Task: estimate the r2SCAN on HSE06 geometries result for aluminum on the zirconium site next to an oxygen vacancy in baddeleyite (ZrO₂) (charge 0, spin 1/2, on the O site with 3 Zr at a mean 2.09 Å, about C1 symmetry, nucleus: Zr with 6 O at 2.04 to 2.26 Å, with the most spin) (remark: hardly checked against measurements for such a metal; much of the isotropic part may be the PAW potential's error; the isotropic part is numerically unsure by about 3 MHz; the orbital term is left out, and may be large; the isotropic part lacks core polarization; in a test radical the isotropic part was over 25% off the all-electron value).
Answer: isotropic component of the ⁹¹Zr hyperfine tensor -93.1 MHz

Q: What does DD-PBE0 on HSE06 geometries give for carbon on the oxygen site next to titanium on the hafnium site in ordered Hf₀.₅Zr₀.₅O₂ (Pc, #7) (polar orthorhombic phase, Hf and Zr in alternate (001) planes, charge +1, spin 1/2, on the O site with 2 Hf and 1 Zr at a mean 2.11 Å, about C1 symmetry, nucleus: Zr with 6 O at 2.03 to 2.28 Å and 1 C at 2.59 Å, 2.59 Å from the atom with the most spin) (remark: hardly checked against measurements for such a metal; this charge is never the stable one; the isotropic part is numerically unsure by about 3 MHz; the isotropic part lacks core polarization)?
A: The isotropic component of the ⁹¹Zr hyperfine tensor is -71.7 MHz.